1. C2H4 adsorption complex on clean Ir(111), adsorbed as the whole molecule, 0.98 per square nanometre: r2SCAN+rVV10 shortest bond from adsorbate C to surface Ir 2.13 angstrom, maximum change in C–C bond length upon adsorption 0.168 angstrom, largest Δr(C–H) upon adsorption 0.008 angstrom